DFT results

Formula  Symmetry  Case  Method  Result
HfFe4Zr  No. 216  uniaxially strained by -2% along [001]  PBEsol+DMFT  calculated energy band gap 0.00 eV
Ga3AlSe3S  P3m1  +1.5% biaxial strain in the (0001) plane  HSE06+D3  lattice parameter a 3.764 Å; c 32.35 Å; ρ_calc 4.226 g/cm3; average distance from each atom to its closest neighbor 2.436 Å; minimum first-shell coordination distance d_min of Ga 2.383 Å; longest Ga–neighbour distance in the first coordination sphere 2.502 Å